Calculated properties

formula; symmetry; system; method; result
hexagonal MoP; -; -; LDA; "electronic density of states near the Fermi level (within about 0.2 eV) 0.378 states/eV per atom; average electron speed at the Fermi level 6.369 10⁵ m/s; direction-averaged Drude plasma frequency 5.606 eV; intraband plasma frequency ωp (E ∥ ab) 5.308 eV; Drude ħω_p (c-axis component) 6.160 eV; direction-averaged ρλ 10.97 10⁻¹⁶ Ω m²"
trigonal InGaAlP3; P3m1; -; r2SCAN+D3(BJ); calculated band-gap energy 1.59 eV
rock-salt ScS; Fm-3m; +0.8% uniaxial strain parallel to [001]; LDA; "electronic density of states near the Fermi level (within about 0.2 eV) 0.516 states/eV per atom; average electron speed at the Fermi level 7.333 10⁵ m/s"
GaAl2N3; I-4m2; -; LDA; formation energy -1.44 eV/atom